Calculated properties

Formula & Space group & Case & Method & Remark & Result & observed \\
\hline
SrZrNi4P4 & No. 12 & biaxially strained by -0.5% in the (100) plane & GGA-PBEsol & - & lattice constant a 10.11 angstrom; unit-cell parameter b 3.791 angstrom; c lattice constant 7.638 angstrom; crystallographic density Dx 6.576 g cm⁻³; average nearest-neighbor distance 2.342 angstrom; minimum distance from Sr to its nearest neighbors 2.957 angstrom & - \\
brownmillerite Sr2In2O5 & No. 46 & - & r²SCAN & doubtful & harmonic mean of the directional hole effective masses 0.745 m0 & - \\
Ba2H6CoO6 & P21/c & - & GGA-PBE & - & magnetization M 0.20 μ_B/atom & - \\
MnFeCo2Ni4 & No. 25 & +0.5% [001] uniaxial strain & GGA-PBEsol & - & lattice constant a 3.471 angstrom; unit-cell parameter b 3.485 angstrom; c lattice constant 7.026 angstrom; crystallographic density Dx 9.055 g cm⁻³; average nearest-neighbor distance 2.451 angstrom; minimum distance from Co to its nearest neighbors 2.446 angstrom & - \\
ordered Mo0.5W0.5O3 & No. 99 & -1.5% [100] uniaxial strain & GGA-PBE & - & atomic volume 14.3 Å3/atom & - \\
VNbCN & P3m1 & -1.5% biaxial strain in the (11-20) plane & GGA-PBE & - & calculated E_gap 0.00 eV & - \\
ScRh5 & No. 191 & - & LDA & - & average DOS within approximately ±0.2 eV of the Fermi level 1.351 states/eV per atom & - \\
BaHI & No. 129 & applied [100]–[001] shear of +2.25% & GW (G0W0 from LDA) & - & calculated E_gap 3.79 eV & - \\
AgAlS2 & No. 156 & +2% [1-100] uniaxial strain & AM05 & doubtful & harmonic mean of the directional hole effective masses 0.695 m0 & - \\
Sb2Sr2CaFe2O8 & No. 139 & - & HSE & - & magnetization M 0.53 μ_B/atom & - \\
Ga3AlAs4 & P3m1 & - & GGA-PBEsol & without LO-TO splitting & highest phonon wavenumber at q = 0 (without LO–TO splitting) 364 cm^-1 & - \\
ordered Ta0.5Nb0.5As0.5P0.5 & No. 44 & biaxially strained by -1.2% in the (010) plane & GGA-PBEsol & - & average DOS within approximately ±0.2 eV of the Fermi level 0.162 states/eV per atom; mean Fermi velocity ⟨vF⟩ 3.504 10⁵ m/s; strain energy Es 4.208 meV/atom; average in-plane stress (tensile positive) -3.398 GPa & - \\
PbGe7 & P3m1 & - & PET-OMAD-S (machine-learned potential) & - & lowest ω_opt(Γ) (< 0 if imaginary) 28.68 cm^-1 & - \\
Pb2TiMoO6 & No. 123 & - & GGA-PBE & - & average DOS within approximately ±0.2 eV of the Fermi level 0.291 states/eV per atom & - \\
Sr2RuSnO6 & No. 87 & +1.6% (001) biaxial strain, out-of-plane dimension fixed & MACE-MPA-0 (machine-learned potential) & - & strain energy Es 6.163 meV/atom; average in-plane stress (tensile positive) 4.468 GPa & - \\
SnZr2CGe2 & I-4m2 & - & LAK & - & formation energy from the elements -0.01 eV per atom & - \\
AgZrS2 & No. 160 & in the LiZrS2 lattice & GGA-PBEsol & - & average DOS within approximately ±0.2 eV of the Fermi level 0.369 states/eV per atom; mean Fermi velocity ⟨vF⟩ 4.961 10⁵ m/s & - \\
InGa3N3Sb & No. 156 & +2% (0001) biaxial strain, out-of-plane dimension fixed & rev-vdW-DF2 & - & average DOS within approximately ±0.2 eV of the Fermi level 0.153 states/eV per atom; strain energy Es 10.80 meV/atom; average in-plane stress (tensile positive) 5.301 GPa & - \\
In2AlP2As & No. 8 & uniaxially strained by +2% along [010], zero transverse strain & GGA-PBEsol & - & strain energy Es 3.573 meV/atom; uniaxial tensile stress (negative in compression) 2.337 GPa & - \\
ordered Cd1.5Mg0.5SnO4 & No. 6 & biaxially strained by -1% in the (100) plane & SevenNet-l3i5 (machine-learned potential) & - & atomic volume 12.6 Å3/atom & - \\
MnPt3 & No. 221 & in the MnNi3 lattice & GGA-PBE & - & elastic tensor component C44 359.6 GPa; highest spin moment of any atom 3.156 μB; Drude ħω_p (rms average over x, y and z) 7.780 eV; direction-averaged ρλ 5.547 10⁻¹⁶ Ω m²; isotropic Poisson ratio (VRH) 0.352; isotropic aggregate VP 6.958 km/s & unstrained MnPt3 (Cu3Au type, Pm-3m): ordered moment 3.6 μB (for Mn, 77 K, neutron diffraction and magnetization) \\
ordered AlSe0.75S0.25 & No. 156 & - & PBE+D3 & - & harmonic mean of the directional hole effective masses 0.503 m0 & - \\
ZrSnTe4 & - & ultrathin sheet & r²SCAN & - & work function 5.49 eV & - \\
LiMgP & No. 129 & - & PET-OMat-S (machine-learned potential) & - & atomic volume 16.0 Å3/atom & - \\
NiAl & No. 166 & biaxially strained by +4.5% in the (0001) plane & r²SCAN & - & average DOS within approximately ±0.2 eV of the Fermi level 0.363 states/eV per atom; mean Fermi velocity ⟨vF⟩ 7.063 10⁵ m/s & - \\
Ba3SnTi2O9 & No. 65 & - & GGA-PBE & - & calculated E_gap 2.37 eV & - \\
ordered AlP0.5As0.5 & No. 160 & - & SevenNet-l3i5 (machine-learned potential) & - & atomic volume 22.0 Å3/atom & - \\
MnNi2V2O8 & No. 64 & - & PBE+U & - & magnetization M 0.69 μ_B/atom & - \\
CoBr2 & - & ultrathin sheet & PW91 & - & magnetization M 0.98 μ_B/atom & - \\
VSeTe & - & ultrathin sheet, uniaxially strained by +2% along a shortest lattice vector & GGA-PBEsol & - & ionisation energy 5.34 eV & - \\
Cs2LiAsBr6 & No. 123 & - & SevenNet-0 (machine-learned potential) & - & Voigt–Reuss–Hill shear modulus 7.43 GPa; VRH Young's modulus 19.40 GPa; elastic tensor component C11 37.80 GPa; elastic tensor component C12 17.43 GPa; elastic tensor component C13 9.68 GPa; elastic tensor component C33 16.80 GPa & - \\
LiBr & Fm-3m & on the lattice of LiCl & GGA-PBEsol & - & calculated E_gap 5.53 eV & unstrained LiBr (rock salt, Fm-3m): band gap 7.6 eV (mostly low-temperature values) \\